DFT results

Task: estimate the HSE06 on r2SCAN geometries result for a Ga atom (bonded to 4 O; 2.31 Å from the defect) at interstitial H (charge +1; as a hydroxyl; nearest metals Ga at 2.3 Å, Ga at 2.6 Å, In at 2.8 Å, In at 3.1 Å and In at 3.1 Å) in amorphous InGaZnO4 (cooled at 3 K/ps) (remark: such values missed their lab check; a learned potential made the glass).
Answer: nuclear quadrupole coupling constant C_Q of ⁷¹Ga -23.7 MHz